Calculations on a sheet of AlGa2Se2S with PET-OMat-S (machine-learned potential) yield a mixing energy relative to isostructural Ga₃Se₂S and Al₃Se₂S sheets of 0.399 meV per atom.